Simulation summary

At the r²SCAN level, Hf$_{10}$ZrTiSn$_4$Ge$_2$ (space group No. 44) shows an E$_f$ of -0.52 eV per atom.
According to r²SCAN+D3(BJ), the neutral point defect $\mathrm{Te_{Sn}}$ in ZrSnS$_2$Te$_2$ (space group No. 164) (simulation box of 24 atoms) has a density of states N(E) averaged over approximately E$_F$ ± 0.4 eV of 0.385 states/eV per atom.
According to vdW-DF3-opt1, the point defect $\mathrm{Ta_{Sb}}$ in famatinite-type Cu$_3$SbSe$_4$ (on 1 of 4 sublattice sites) has a density of states N(E) averaged over approximately E$_F$ ± 0.4 eV of 0.363 states/eV per atom.
At the r²SCAN level, the neutral point defect $\mathrm{v_{Bi}}$ in CaMn$_2$Bi$_2$ (space group No. 164) (30-site supercell, all Δμ = 0 relative to the elemental phases) shows a formation energy E$_f$ of 3.06 eV.
At the HSE level, B$_5$N$_4$P(100) (space group No. 82) (slab thickness = 6.0 Å) shows a calculated minimum direct band gap of 2.483 eV.
At the r²SCAN+D4 level, SrAg3Ga2 (space group C2/m) shows a density of states N(E) averaged over approximately E$_F$ ± 0.4 eV of 0.423 states/eV per atom.
According to r²SCAN+rVV10, ordered W$_{0.25}$Mo$_{0.75}$S$_{0.25}$Se$_{1.75}$ (space group No. 6) has a lattice parameter a of 5.692 angstrom, a b-axis length of 3.288 angstrom and a cell length c of 13.05 angstrom.
At the LDA level, Pb substituting for Sn in Cu2ZnSnS4 (space group Pmn21) (1 in 4) (remark: doubtful: it includes the strain energy of another functional's geometry) shows a substitutional energy of 0.90 eV.
According to r²SCAN, the point defect $\mathrm{Cd_{Ga}}$ (next to 1 In, 1 S and 2 Se) in a sheet of ordered In$_{0.75}$Ga$_{0.25}$Se$_{0.75}$S$_{0.25}$ (on 1 of 4 sublattice sites) has a CBM depth below vacuum of 5.68 eV.
According to GGA-PBEsol, GeSiCSn(010) (space group No. 25) (slab thickness = 9.4 Å) has a workfunction of 4.50 eV.
At the HSE06+D3(BJ) level, a nanosheet of ordered Hf$_{0.75}$Ti$_{0.25}$S$_{1.25}$Se$_{0.75}$ (space group No. 8) (layer number N = 1) (remark: doubtful: it includes the strain energy of another functional's geometry) shows an E$_f$ of -1.49 eV per atom.
At the HISS level, In13ReSe14 (space group R3) shows a calculated largest gap near E$_F$ of 1.543 eV and a calculated electronic gap between occupied and empty levels of 1.543 eV.